DFT results

1. Ba3Ti3O8 (Cmmm): r²SCAN bulk modulus B 158 GPa
2. HfTiTa2B4 (Pmm2): r²SCAN enthalpy of formation -0.9 eV per atom
3. Ag2MgGeSe4 (I-4), substitutional N on the Se site: the study of a defect in HSE06 (with r2SCAN+rVV10's lattice and size correction) HSE06 acceptor ionisation energy of the defect, measured from the top of the valence band 0.35 eV, deepest defect transition level measured from the nearer of the VBM and CBM (HSE06) 0.35 eV
4. CoTi2Se4 (C2/m): r²SCAN mass per unit volume 5.88 g/cm^3, E_compound − E_competing phases 25 meV atom⁻¹, atomisation energy per atom 4.55 eV per atom, density of states at the Fermi energy 0.46 per eV per atom
5. YMn2C2 (Fddd): r²SCAN bulk modulus B 135 GPa
6. CaV3O8 (C2/m): r²SCAN V/N 13 Å3/atom
7. NdGaTe2 (P21/m): r2SCAN+rVV10 (remark: 4f moments left out) net magnetization 0.0 Bohr magnetons per atom
8. CaCdO2 (R-3m): r²SCAN V/N 13 Å3/atom
9. Cd8Sn4Ge3SiP16 (I-4): r2SCANh net magnetization 0.0 Bohr magnetons per atom
10. Cd3Se2S (Cc): HSE V/N 28 Å3/atom
11. Sr (Pm-3m), NM calculation: r²SCAN mass per unit volume 2.50 g/cm^3, atomisation energy per atom 1.75 eV per atom, density of states at the Fermi energy 1.538 per eV per atom [measured: Sr (Fm-3m): cohesive energy = 39.1 kcal/mol, or 1.7 eV per atom (298 K); Sr (α (fcc), Fm-3m): density = 2.6 g/cm³]
12. BaSn3O4 (P-62c): r2SCAN+rVV10 E_surf for the lowest-energy termination of the most easily formed face 0.56 J/m2